First-principles data

Calculations on the etch step (*Ge)2(*SiCl)SiCl + Cl(g) → (*Ge)2SiCl2 + *SiCl• (Cl• breaking the Si-Si dimer bond; Ge in place of two of the site's Si neighbours) on Cl-terminated Si(100)-(2×1), one Cl per dimer atom (lateral cell area of 1.18 nm²) with rev-vdW-DF2//r2SCAN+rVV10 (remark: not checked against measurements; without the halogen atom's spin-orbit coupling) yield an adsorption energy before reaction (negative if bound) of -0.42 eV.